DFT (r2SCAN) predicts that a film with its surfaces parallel to the (101̄0) planes of Na₃Sr₃Sb₂Bi (slab thickness of about 14 Å, indexed in the ordered cell, Sr atoms nearest the surface replaced with Eu) has a magnetic moment per atom of 0.78 μB per atom. DFT (PBEsol) gives tetragonal Ru₃VGe₂ in P4/mmm a magnetic moment per atom of 0.12 μB per atom. DFT (r2SCAN) predicts that the (110) surface of Co2Pt2NiAl in P4mm (5.7 Å film) (remark: doubtful) has a magnetic moment per atom of 0.77 μB per atom. DFT (r2SCAN) predicts that the (001) surface of Cd2CuP2O8 in P-1 (13.0 Å film) has a magnetic moment per atom of 0.08 μB per atom. hybrid DFT (HSE06) gives TiCr2Te5S in Cm a magnetic moment per atom of 0.60 μB per atom. BLYP gives the (010) surface of RhNiCu2 in C2/m (5.1 Å film) a magnetic moment per atom of 0.26 μB per atom. hybrid DFT (HSE06) predicts that monoclinic BiMnS₂Br in C2/m (remark: not the ground state) has a magnetic moment per atom of 1.00 μB per atom. DFT (r2SCAN) gives the tetragonal CuNi₃Fe₂ (110) surface in P4/mmm (thickness t = 10.5 Å) a magnetic moment per atom of 1.28 μB per atom. DFT (r2SCAN) gives orthorhombic IrMn₂O₄ in Cmmm a magnetic moment per atom of 1.29 μB per atom. AM05 predicts that TiVO4 in C2/m has a magnetic moment per atom of 0.17 μB per atom. DFT (PBEsol) predicts that monoclinic V₃NbO₈ in Pm has a magnetic moment per atom of 0.33 μB per atom. DFT (PBEsol) predicts that the tetragonal NiCo₃ (100) surface in I4/mmm (thickness t = 7.0 Å) has a magnetic moment per atom of 1.49 μB per atom. DFT (r2SCAN) gives the (100) surface of Tb2Pd2In in P4/mbm (3.8 Å film) (remark: doubtful: the cell isn't fully relaxed) a magnetic moment per atom of 2.46 μB per atom. DFT (r2SCAN) gives monoclinic Ni₈PtCo₄ in C2/m a magnetic moment per atom of 1.06 μB per atom. MS1 predicts that the orthorhombic FeCa₃N₃ (001) surface in Cmcm (thickness t = 7.4 Å) has a magnetic moment per atom of 0.43 μB per atom. DFT (r2SCAN) gives the hexagonal Fe₃As (0001) surface in P6₃/mmc (thickness t = 10.5 Å) a magnetic moment per atom of 2.06 μB per atom.